First-principles data

clean (110) surface of molybdenum, band of the rock of CH3 bonded to C (mixed with the skeletal bend at CH bonded to two C and N; the 7th highest in wavenumber of 8 such; one mode per cell) at the reacting site after the step SiH3(NiPr2) → SiH3* + NiPr2*, cell area 1.1 nm²
functional: r2SCAN+rVV10
remark: the product may have lower forms
portion of the band attributable to the stated motion: 45 %

bare Ru(0001), band of the skeletal bend at W bonded to five F and three Ru (mixed with the Ru-F stretch of F bonded to Ru and W; the higher in wavenumber of 2 such; one mode per cell) at the reacting site before the step WF5* → WF4* + F* (earlier: WF6 dissociates at its bond to F), 1.0 nm² cell
functional: r2SCAN+rVV10
portion of the band attributable to the stated motion: 46 %

clean (110) surface of tungsten, band of the skeletal bend at W bonded to S and 10 W (mixed with the skeletal bend at S bonded to C and three W; W-S stretch of S bonded to C and three W; one mode per cell) at the reacting site after the step EtSH → SEt* + H* (EtSH dissociates at a bond to H), cell area 1.1 nm²
functional: r2SCAN+rVV10
remark: the product may have lower forms
portion of the band attributable to the stated motion: 27 %

clean α-Al2O3(0001) surface, band of the Al-O stretch of O bonded to two Al and Hf (mixed with the Al-O stretch of O bonded to three Al and Hf; one mode per cell) at the reacting site before the step HfCl3* → HfCl2* + Cl* (earlier: HfCl4 dissociates at its bond to Cl), cell area 1.4 nm²
functional: r2SCAN+rVV10
remark: other bonds also changed, which the equation doesn't show; less sure, as it couples to atoms that were held
portion of the band attributable to the stated motion: 64 %

hydroxylated m-HfO2(-111) with 2.3 terminal and 2.3 bridging OH groups per nm², band of the antisymmetric Hf-O stretch of O bonded to three Hf and Mo (mixed with the Hf-O stretch of O bonded to Hf and Mo; Mo-O stretch of O bonded to three Hf and Mo; one mode per cell) at the reacting site before the step O-MoO2Cl* + H2O → O-MoO2(OH)* + HCl (earlier: MoO2Cl2 binds at O-H and loses Cl as HCl), cell area 1.3 nm²
functional: r2SCAN+rVV10
remark: less sure, as it couples to atoms that were held
portion of the band attributable to the stated motion: 45 %

AlN(10-10), with one NH2 on each top Al and one H on each top N, band of the antisymmetric Hf-N stretch of NH2 bonded to Hf (2 modes per cell) at the reacting site before the step N-H* + N-Hf(NH2)3* → (N)2Hf(NH2)2* + NH3 (earlier: HfCl4 binds at N-H and loses Cl as HCl, then NH3 replaces the grafted group's Cl with NH2, releasing HCl (three times)), 0.9 nm² cell
functional: r2SCAN+rVV10
remark: less sure, as it couples to atoms that were held
portion of the band attributable to the stated motion: 41 %

OH-terminated α-cristobalite SiO2(101) with 4.9 single Si-OH groups per nm², band of the rock of CH3 bonded to Si (mixed with the antisymmetric Si-C stretch of CH3 bonded to Si; the 3rd highest in wavenumber of 3 such; 2 modes per cell) at the reacting site before the step O-SiMe3* + AlMe2(OiPr) → O-AlMe(OiPr)* + SiMe4 (earlier: SiMe3(NMe2) binds at O-H and loses NMe2 as HNMe2), cell area 1.6 nm²
functional: r2SCAN+rVV10
portion of the band attributable to the stated motion: 69 %

GaN(10-10), with one NH2 on each top Ga and one H on each top N, band of the twist of NH2 bonded to Ga and Hf (mixed with the rock of NH2 bonded to Ga; one mode per cell) at the reacting site after the step N-H* + HfCl4 → N-HfCl3* + HCl, 1.0 nm² cell
functional: r2SCAN+rVV10
remark: the product may have lower forms
portion of the band attributable to the stated motion: 56 %

a-InGaZnO4 with 6.9 surface OH sites per nm², band of the skeletal bend at OH bonded to Ga and In (mixed with the skeletal bend at C bonded to three C and N; In-O stretch of OH bonded to Ga and In; one mode per cell) at the reacting site before the step O-H* + O-SiH2(NHtBu)* → (O)2SiH2* + tBuNH2 (earlier: SiH2(NHtBu)2 binds at O-H and loses NHtBu as tBuNH2), cell area 1.2 nm²
functional: r2SCAN+rVV10
remark: one small patch, and a learned potential made the glass; less sure, as it couples to atoms that were held
portion of the band attributable to the stated motion: 23 %

clean (111) surface of aluminum, band of the skeletal bend at C bonded to three C and Ru (the lower in wavenumber of 2 such; 2 modes per cell) at the reacting site after the step Ru(dmbd)(CO)3 → Ru(dmbd)(CO)2* + CO* (dmbd = 2,3-dimethylbutadiene), cell area 1.1 nm²
functional: r2SCAN+rVV10
remark: the product may have lower forms
portion of the band attributable to the stated motion: 42 %

Ge(100)-(2×1), with one H on each dimer atom, band of the Hf-N stretch of N bonded to two C and Hf (mixed with the rock of CH3 bonded to C; the higher in wavenumber of 2 such; one mode per cell) at the reacting site after the step Ge-H* + Hf(NEtMe)4 → Ge-Hf(NEtMe)3* + HNEtMe, 1.3 nm² cell
functional: r2SCAN+rVV10
remark: the product may have lower forms
portion of the band attributable to the stated motion: 29 %

clean β-Ga2O3(010) surface, band of the rock of CH3 bonded to N (the 3rd highest in wavenumber of 3 such; 2 modes per cell) at the reacting site after the step SiMe3(NMe2) → SiMe3* + NMe2*, cell area 1.4 nm²
functional: r2SCAN+rVV10
remark: the product may have lower forms
portion of the band attributable to the stated motion: 76 %

bare Ir(111), band of the skeletal bend at N bonded to two C and two Ir (mixed with the skeletal bend at Ir bonded to 9 Ir and N; the 3rd highest in wavenumber of 3 such; one mode per cell) at the reacting site before the step NMe2* + H* → HNMe2 (earlier: HNMe2 dissociates at a bond to H), 1.0 nm² cell
functional: r2SCAN+rVV10
portion of the band attributable to the stated motion: 50 %

β-Si3N4(0001) (NH2: 6.0 nm⁻², NH: 6.0 nm⁻²), band of the scissor of NH2 bonded to Si (mixed with the scissor of NH2 bonded to Hf; one mode per cell) at the reacting site before the step N-Hf(NH2)(NMe2)2* + NH3 → N-Hf(NH2)2(NMe2)* + HNMe2 (earlier: Hf(NMe2)4 binds at N-H and loses NMe2 as HNMe2, then NH3 replaces the grafted group's NMe2 with NH2, releasing HNMe2), cell area 1.5 nm²
functional: r2SCAN+rVV10
portion of the band attributable to the stated motion: 54 %

Si0.5Ge0.5(100)-(2×1):H (one H bonded to each dimer atom), band of the skeletal bend at N bonded to two C and Hf (mixed with the skeletal bend at Hf bonded to three N and Si; 3 modes per cell) at the reacting site after the step Si-H* + Hf(NEtMe)4 → Si-Hf(NEtMe)3* + HNEtMe, cell area 1.2 nm²
functional: r2SCAN+rVV10
remark: one random arrangement of the alloy; the product may have lower forms
portion of the band attributable to the stated motion: 41 %

Si(111) with a full monolayer of OH groups in on-top sites, band of the skeletal bend at Mo bonded to Cl and three O (mixed with the torsion of OH bonded to Si; 2 modes per cell) at the reacting site after the step O-H* + MoO2Cl2 → O-MoO2Cl* + HCl, cell area 1.2 nm²
functional: r2SCAN+rVV10
remark: an idealized termination; the product may have lower forms
portion of the band attributable to the stated motion: 49 %